DFT results

Formula; Space group; Case; Theory; Remark; Result
InAlO3; Cm; -; r2SCAN meta-GGA; doubtful; m_h* (harmonic average over directions) 2.886 m_0
O6 Sr2 Ti1 Zr1; I4/m; nitrogen replacing oxygen (4-fold site), 16.7% N; DFT (PBEsol); -; "total spin moment per cell 1 μB; highest spin moment of any atom 0.491 μB"
In8PSb7; P1; neutral P interstitial, 32-atom cell, from the pure elements; PET-OMat-S (machine-learned potential); -; formation energy 1.63 eV
ordered GaSe0.5S0.5; Cm; sheet, 4 layers; PBE+D3(BJ); -; calculated E_gap 1.32 eV
N8 Si5 Zr1; I-4; neutral silicon monovacancy (site 1 of 2), 28-atom cell, from the pure elements; PET-OMat-S (machine-learned potential); -; formation energy 7.32 eV
Ag1 In1 Ni1; I4mm; (100) slab, 7.9 Å film; r2SCAN meta-GGA; -; calculated E_gap 0.00 eV
Cl3 Cs2 Li1; Cmcm; (110) slab, 4.2 Å film; DFT (PBE); -; ionization energy 5.88 eV
Hf3ZrMo2N6; R3; Pb substituting for Zr, 1 in 4; DFT-LDA; doubtful: it includes the strain energy of another functional's geometry; substitutional energy 6.18 eV